Calculated properties

Q: What does r²SCAN with spin–orbit coupling give for Sr4EuCl10 [I4/mmm]?
A: The μ_orb of Eu (spins ∥ c) is 0.005 μ_B and the m_orb(Eu) for M ∥ a is 0.004 μ_B.

Q: What does DD-RSH-CAM give for the oxygen vacancy in TiNb2O7 [Cm] (2a (0.54, 0, 0.55)) (remark: further charges may be stable; By its imaginary polar vibration the perfect crystal would distort at 0 K, and these numbers are for the undistorted form)?
A: The E_c − ε(+2/+1) is 0.64 eV.

Q: What does DFT (r2SCAN) give for Pd4PtAg [Fddd]?
A: The electric field gradient (EFG) V_zz at platinum nuclei is -4.18 ×10²¹ V/m² and the electric field gradient asymmetry η at the platinum nucleus is 0.07.

Q: What does DFT (r2SCAN) give for CsCaP3O9 [Pnma] (300 K)?
A: The wavenumber below which modes carry 90% of the heat in a polycrystal with 100 nm grains is 454 cm-1.